At the HSE06 level, Ruddlesden–Popper Ti2Nd2O5S2 (remark: 4f levels left out) shows a computed band gap of 2.03 eV.
According to HSE06, MoV4O13 [P1] has a computed band gap of 2.82 eV.
At the HSE06 level, Tl2Na2P2S6 [C2/m] shows a computed band gap of 2.49 eV.
According to HSE06, SiICl [C2/m] has a computed band gap of 2.04 eV.